Computed values

r²SCAN+rVV10 gives an unsupported w-GaN(0001) film (P6_3mc, 7 cation layers) (2×2 cell, 3 pairs of OH⁻ (+ face) and H⁺ (− face), 1 Ga → Sc per 35 Å² cell, dopants in the outermost cation plane at the + face) (remark: not checked against measurements) a dopant-induced mean bond-vector change of cation layer 7 (layers counted from the polarization's positive face) of 0.00 Å.